Simulation summary

We ran r²SCAN on monoclinic RaCrN3 (space group #11) and found that its plasma energy is 1.19 eV, its root-mean-square Fermi velocity is 2.77 ×10⁵ m/s, its product of electrical resistivity ρ and carrier mean free path λ is 100 ×10⁻¹⁶ Ω m², its minimum unscreened plasma frequency is 0.74 eV, its maximum plasma frequency is 1.56 eV and its ρλ along the most favorable axis is 62.5 ×10⁻¹⁶ Ω m².